First-principles data

With PBEsol, we obtain for ZrCu5 [F-43m] (wavelength: 633, thickness: 10) a volume-normalized absorption cross-section of a small spherical particle in water, averaged over λ = 400–700 nm of 16.0 μm² per μm³, a volume-normalized absorption cross-section of a small spherical particle in water, averaged over λ = 700–1350 nm of 4.1 μm² per μm³ and a mean imaginary relative permittivity ε″ due to interband transitions in the 800–2500 nm range of 49.7.